DFT results

[hybrid DFT (HSE06)] zinc-blende GaAs (space group F-43m), Ir on Ga's site, charge +1, spin 1/2, about C3v symmetry, nucleus: Ga with 4 As at 2.44 to 2.48 Å, 4.08 Å from the atom with the most spin, mean of 3 alike (remark: sensitive to the k-mesh; rough, as it's sensitive to the k-mesh; the isotropic part lacks core polarization): ⁶⁹Ga isotropic hyperfine coupling = 129 MHz, ⁶⁹Ga anisotropic hyperfine parameter b (A∥ = a + 2b) = 9.11 MHz
[DD-PBE0 on HSE06 geometries] β-gallium oxide (space group #12), substitutional arsenic impurity at the gallium site (As_Ga), charge +1, spin 1/2, on the Ga site with 4 O at a mean 1.84 Å, about Cs symmetry, nucleus: Ga with 6 O at 1.92 to 2.11 Å, 3.54 Å from the atom with the most spin, mean of 2 alike (remark: this charge is never the stable one; the isotropic part lacks core polarization): ⁶⁹Ga isotropic hyperfine coupling = 50.5 MHz, ⁶⁹Ga anisotropic hyperfine parameter b (A∥ = a + 2b) = 2.19 MHz